First-principles data

r2SCAN+U predicts that CoIn2SnO6 (space group R3, No. 146) (remark: without LO-TO splitting) has a highest Γ-point phonon frequency of 631 cm-1.
r2SCAN+rVV10 gives InRhF6 (space group C2/m, No. 12) (at 300 K) a phonon frequency at which cumulative κ_lat reaches 50% of the total of 70 cm-1 and a phonon frequency at which cumulative κ_lat reaches 90% of the total of 215 cm-1.
DFT-r2SCAN predicts that TaRuAs (space group F-43m, No. 216) has a ΔEf of -0.52 eV atom⁻¹.
DFT-r2SCAN gives sodium electro-sodalite (Na4Al3Si3O12) (at 300 K) a cutoff frequency for 50% of the phonon heat transport in 100 nm grains of 58 cm-1 and a cutoff frequency for 90% of the phonon heat transport in 100 nm grains of 276 cm-1.